DFT results

orthorhombic BaCuGe₂SiSr (Fmmm)
functional: DFT-r2SCAN
volume-normalised absorption cross-section of a small spherical particle in water over 400–700 nm: 12 μm²/μm³
volume-normalised absorption cross-section of a small spherical particle in water over 700–1350 nm: 4.9 μm²/μm³